HSE06 on r2SCAN geometries gives a Ga atom (bonded to 5 O; 3.99 Å from the defect) at an O vacancy holding one H (charge -1; as H on metal; the missing O was bonded to 3 In and 1 Zn; nearest metals Zn at 1.7 Å, In at 2.0 Å, In at 2.3 Å, In at 2.3 Å and Zn at 3.0 Å) in amorphous form of InGaZnO4 (remark: such values missed their lab check; a learned potential made the glass; it may ionize in a larger cell; metals trap two of the electrons, and in HSE06 such forms are almost never as stable as charge +1) a quadrupole coupling C_Q of ⁷¹Ga of 11.8 MHz.
rev-vdW-DF2//r2SCAN+rVV10 predicts that Hf(OMe)4 adsorbed on amorphous SiO2 with 2.1 OSiMe3 and 2.1 OH per nm² (associative (non-dissociative) adsorption at 0.69 nm⁻²) (remark: not checked against measurements; one small patch, and a learned potential made the glass; counts from the monomer, though the vapour can be largely dimers; the surface is metastable, as it has a lower form; at best metastable, as a reacted form is lower in r2SCAN+rVV10) has an adsorption energy (negative if bound) of -0.99 eV.